First-principles data

| Formula | Symmetry | Case | Theory | Calculated VBM–CBM gap [eV] | experiment |
|---|---|---|---|---|---|
| wurtzite SiC | - | +1.6% biaxial (11-20) strain at constant perpendicular cell length | r2SCAN+D4 | 2.57 | unstrained SiC (2H, P63mc): band gap = 3.33 eV |
| GeC | R-3m | - | GFN1-xTB (tight binding) | 1.33 | - |